Simulation summary

amorphous SiO2 with a surface OH density of 4.1 nm⁻², surface O atom (bonded to Si, and to Zn of the adsorbate; 0.4 Å below the adsorbate-free surface's top heavy atom; one of 2 alike) beside the adsorbed product of the step O-H* + O-Zn(OH)* → (O)2Zn* + H2O (earlier: ZnMe2 binds at O-H and loses Me as CH4, then H2O replaces the grafted group's Me with OH, releasing CH4), 0.69 nm⁻² coverage by r2SCAN+rVV10 (remark: one small patch, and a learned potential made the glass; the surface is metastable, as it has a lower form; the product may have lower forms) => d(O–Si) 1.60 Å, interatomic distance of the O-Zn bond (substrate to adsorbate) 1.82 Å